First-principles data

Task: estimate the harmonic transition-state theory on optB88-vdW//rev-vdW-DF2 result for the decomposition of surface-bound Ir(CH2CHCH2)3 to surface-bound Ir(CH2CHCH2)2(CH2CHCH) and H on Ir(111) with 5.6 coadsorbed CO per nm² (surface cell area 1.61 nm²) (remark: the same calculation in rev-vdW-DF2 missed its lab check on clean surfaces' barriers; the barrier may be too high, as the path starts above the reactants' lowest state; may be too fast, as any rise to the separated fragments isn't counted).
Answer: log10 of the forward rate constant in s⁻¹ (200 °C) 4.6, log10 of the forward rate constant in s⁻¹ (300 °C) 6.0 and log10 of the forward rate constant in s⁻¹ (400 °C) 7.0

Q: What does optB86b-vdW give for a bilayer of α-In2Se3-type In2Te3 (fourfold side up) on α-In2Se3-type In2Te3 (fourfold side down) in AbBcA BcAaB stacking (sites lettered from the bottom, anions in capitals) (remark: not checked against measurements; a layer's own planes slip at some shifts, so it may keep its form only by symmetry; sensitive to the choice of valence shells)?
A: The interlayer spacing between the facing atomic planes is 2.844 Å.

Q: What does r2SCAN give for the V_Si–Cl complex in Mo3Si (trimolybdenum silicide) (space group Pm-3n, #223) (Cl adjacent to 12 Mo)?
A: The vibrational energy ħω of Cl in the fixed host (lowest of three modes) is 15 meV, the vibrational energy ħω of Cl in the fixed host (middle of three modes) is 15 meV and the vibrational energy ħω of Cl in the fixed host (highest of three modes) is 26 meV.

Q: What does rev-vdW-DF2 give for Si2H6(ads) → 2 SiH3(ads) on Ti5Si3(0001) with Si/Ti termination (remark: not checked against measurements; the program warned about an electronic state)?
A: The reaction energy (each species adsorbed separately) is -1.78 eV.

Task: estimate the harmonic transition-state theory on r²SCAN+rVV10//rev-vdW-DF2 result for SiC(CH3)(NCH3)2* decomposition to Me-amd* and Si* over Ni(111) (Me-amd: N,N'-dimethylacetamidinate) (remark: the same calculation in rev-vdW-DF2 missed its lab check on barriers; the saddle has no imaginary mode on a rigid slab).
Answer: log10 of the forward rate constant in s⁻¹ (200 °C) 12.4, log10 of the forward rate constant in s⁻¹ (300 °C) 12.5, log10 of the forward rate constant in s⁻¹ (400 °C) 12.6 and log10 of the backward rate constant in s⁻¹ (300 °C, per site at unit coverages) -3.7

Q: What does r²SCAN+rVV10 give for O3/c(2×2)-Cl/Cu(100), θ(Cl) = 0.5 ML in fourfold hollow sites (associative (non-dissociative) adsorption at 0.99 nm⁻²) (remark: at best metastable, as a reacted form is lower in r2SCAN+rVV10; a bond of the surface opens)?
A: The deformation energy of the surface is 1.83 eV, the deformation energy of the adsorbate is 0.92 eV, the interaction energy of the deformed adsorbate and surface is -3.43 eV, the nonlocal dispersion term of the adsorption energy is -0.34 eV, the zero-point energy change on adsorption is 0.04 eV and the highest harmonic wavenumber of the adsorbate is 853 cm-1.

Task: estimate the RPBE ΔSCF on r²SCAN+rVV10 geometries result for a surface Rh atom (bonded to 9 Rh, and to C of the adsorbate; 0.1 Å above the adsorbate-free surface's top heavy atom; one of 3 alike) beside the adsorbed product of the step NMe2* → NMe* + CH3* (earlier: NMe2 is adsorbed alone) on bare Rh(111) slab (adsorbate coverage of 1.01 per nm²) (remark: its lab check passed, but had no case like this; the product may have lower forms).
Answer: core-level Rh 3d5/2 binding energy (from the Fermi level, calibrated to one measured line) 306.95 eV and core-level Rh 3d5/2 binding-energy shift (relative to the substrate's own line) -0.27 eV

Q: What does r2SCAN give for Hf on Al's site next to Si on Al's site in α-Al2O3 (space group R-3c) (charge -2) (remark: such values missed their lab check)?
A: The initial-state O 1s binding-energy shift from the perfect crystal (mean over 3 atoms 2.0 Å from the defect's centre) is -1.41 eV, the initial-state O 1s binding-energy shift from the perfect crystal (mean over 3 atoms 2.5 Å from the defect's centre) is -0.77 eV, the initial-state O 1s binding-energy shift from the perfect crystal (mean over 3 atoms 3.3 Å from the defect's centre) is -1.00 eV, the initial-state O 1s binding-energy shift from the perfect crystal (one atom 4.2 Å from the defect's centre) is -0.35 eV and the initial-state O 1s binding-energy shift from the perfect crystal (mean over 3 atoms 6.1 Å from the defect's centre) is -1.32 eV.